DFT results

the gas-phase dissociative electron attachment e⁻ + SiCpF2 → SiCpF⁻ (rearranged) + F was studied in B2GP-PLYP-D3(BJ)//ωB97X-D3(BJ) (remark: not checked against measurements), where its thermochemical threshold at 0 K equals 4.23 eV.
the gas-phase dissociative electron attachment e⁻ + TiF4(NMe3) → TiF3(NMe3)⁻ + F was studied in r²SCAN-D4//ωB97X-D3(BJ) (remark: not checked against measurements; a ground state's spin is unsure), where its thermochemical threshold at 0 K equals 5.86 eV.